DFT results

Task: estimate the DFT (r2SCAN) result for a neutral tin-site vacancy in ordered Sn₀.₅Si₀.₅O₂ (P4̄2₁m) (24-atom supercell).
Answer: net spin moment of the cell 4 μB and largest spin moment on one atom 0.498 μB

Q: What does PBE+D3(BJ) give for a two-dimensional crystal of MoWSSe₃ (Pmn2₁) (2 ML) (remark: doubtful)?
A: The ionization energy is 4.74 eV.

Task: estimate the DFT-PBE result for a neutral Ga vacancy (site 1 of 3) in Ga3Al2As4Sb (Imm2) (30-atom cell).
Answer: mean outward shift of the defect site's first shell of neighbours -0.158 Å and largest shift of a host atom 0.182 Å

Q: What does PBE+U+D3(BJ) give for ordered ZnTe₀.₅S₀.₅ (P4̄m2) (remark: doubtful)?
A: The static dielectric constant is 10.4.

Task: estimate the DFT-PBE result for a neutral P vacancy in MgGeP2 (I-42d) (32-atom cell).
Answer: calculated widest gap near the Fermi level 0.792 eV and calculated gap between filled and empty levels 0.000 eV
Experimentally, undoped MgGeP2 (sphalerite, F-43m) has a band gap of 2.0 eV.

Task: estimate the SevenNet-l3i5 (machine-learned potential) result for a (100)-oriented surface of PtNi₅ intermetallic (C2/m) (12.2 Å thin film).
Answer: surface energy 2.21 J/m²

Task: estimate the PET-OMat-S (machine-learned potential) result for a neutral nitrogen-site vacancy (next to 3 In and 3 Sc) in ScInGaN₃ (scandium indium gallium nitride) (P3m1) (24 atoms per supercell, pure elements as reference).
Answer: formation energy 2.23 eV

Task: estimate the DFT-PBE result for rock salt HfC (Fm3̄m).
Answer: density of states within about 0.4 eV of the Fermi level 0.142 states/eV per atom

Q: What does DFT (r2SCAN) give for Sn substituting for Si in Zr4Co7Si6 (Im-3m) (16.7% Sn)?
A: The density of states within about 0.4 eV of the Fermi level is 0.364 states/eV per atom.

Q: What does TPSS give for a (001)-oriented rock salt AgCl surface (Fm3̄m) (16.3 Å thin film)?
A: The calculated smallest direct gap is 2.303 eV.
Experimentally, bulk AgCl (Fm-3m) has a smallest direct gap of 5.15 eV.

Q: What does DFT-PBEsol give for MnZnSe₂ (manganese zinc selenide) (R3m) (remark: not the ground state)?
A: The lattice constant a is 4.045 Å and the lattice constant c is 19.86 Å.

Task: estimate the DFT-PBEsol result for a neutral gallium-on-lithium antisite (8-fold site) in Li₂Ga intermetallic (Cmcm) (36-atom supercell).
Answer: density of states within about 0.4 eV of the Fermi level 0.227 states/eV per atom

Q: What does DFT (r2SCAN) give for a (100)-oriented ordered Ta₀.₅Nb₀.₅N surface (Imm2) (8.7 Å thin film) (remark: doubtful: it includes the strain energy of another functional's geometry)?
A: The surface energy is 3.37 J/m².

Task: estimate the HSEsol result for a sheet of WS2.
Answer: calculated widest gap near the Fermi level 2.401 eV and calculated gap between filled and empty levels 2.401 eV

Task: estimate the SevenNet-l3i5 (machine-learned potential) result for a (010)-oriented Ge₅SSeTe₃ surface (Cm) (4.1 Å thin film).
Answer: surface energy 0.17 J/m²

Q: What does DFT (LDA) give for CdZn5S3Se3 (P3m1)?
A: The formation energy is -0.72 eV per atom.